When thermal atomic layer deposition of rhodium on Rh(211) from cyclopentadienylbis(ethylene)rhodium(I) with O3 as the co-reactant (doses: 10 Pa for 2 s then 100 Pa for 10 s, with 5 s purges) is calculated with a mean-field microkinetic model on RPBE//rev-vdW-DF2 (worse than guessing on published processes) (remark: this model missed its lab check; every site acts as a step edge in the model; the precursor already loosens a ligand as it lands; the model has no sink for the precursor's carbon, so any that stays limits growth; saturation is unsure, as dense layers rebuild the surface; etching; that may be false, as this functional puts deposition too far uphill; the outcome rests on a by-product's vapour pressure, which is very unsure; etching may be this functional's error), the net per-cycle Rh growth at 400 °C is -1.7 atoms/nm².